Calculated properties

formula & symmetry & case & functional & remark & result \\
\hline
hexagonal Y$_2$O$_3$ (yttrium sesquioxide) & P6$_3$/mmc, hexagonal & - & MACE-MPA-0 (machine-learned potential) & - & lowest optical phonon at the zone centre (negative if imaginary) -53.15 cm⁻¹ \\
TlCdRhBr6 & P312 & on the lattice of TlCdRhCl6 & GGA-PBEsol & - & lowest optical phonon at the zone centre (negative if imaginary) -41.46 cm⁻¹ \\
monoclinic Ge$_3$S$_5$Se & Cm, monoclinic & - & PET-MAD-S 1.6+D3(BJ) (machine-learned potential) & - & lowest optical phonon at the zone centre (negative if imaginary) 76.27 cm⁻¹ \\
tetragonal Sc$_6$CuAuIn$_4$ intermetallic & I4/mmm, tetragonal & +3% biaxial strain parallel to (001) & GGA-PBEsol & - & lowest optical phonon at the zone centre (negative if imaginary) -42.95 cm⁻¹ \\
trigonal scandium nitride Sc$_3$N$_2$ & P$\bar{3}$m1, trigonal & +1.5% (0001) biaxial strain, out-of-plane dimension fixed & GGA-PBEsol & - & lowest optical phonon at the zone centre (negative if imaginary) 149.0 cm⁻¹ \\
monoclinic Pb$_6$S$_3$SeTe$_2$ & C2/m, monoclinic & +5.4% shear deformation between [010] and [100] & GGA-PBEsol & - & lowest optical phonon at the zone centre (negative if imaginary) -36.14 cm⁻¹ \\
α-plumbous oxide & - & [100] axis strained uniaxially by +0.8% & DFT-LDA & - & lowest optical phonon at the zone centre (negative if imaginary) 90.76 cm⁻¹ \\
orthorhombic CSi$_2$Sn & Fmm2, orthorhombic & +3% biaxial strain parallel to (010) & GGA-PBEsol & - & lowest optical phonon at the zone centre (negative if imaginary) 124.1 cm⁻¹ \\
monoclinic CsH$_4$N$_2$Rb & Pm, monoclinic & - & GGA-PBEsol & - & lowest optical phonon at the zone centre (negative if imaginary) 41.91 cm⁻¹; mean electronic relative permittivity 2.955; long-wavelength refractive index (mean over directions) 1.719 \\
trigonal lanthanum scandium oxide La$_4$Sc$_2$O$_9$ & P3m1, trigonal & - & PET-OMAD-S (machine-learned potential) & doubtful: it relaxed to a cell whose proportions differ from the given one's by over 8% & lowest optical phonon at the zone centre (negative if imaginary) 38.43 cm⁻¹ \\
tetragonal TiPd$_4$ intermetallic & I4/m, tetragonal & - & EAM (force field) & - & lowest optical phonon at the zone centre (negative if imaginary) 116.6 cm⁻¹ \\
triclinic silver bismuth sulfide AgBi$_3$S$_6$ & P$\bar{1}$, triclinic & - & GGA-PBEsol & - & lowest optical phonon at the zone centre (negative if imaginary) 30.04 cm⁻¹ \\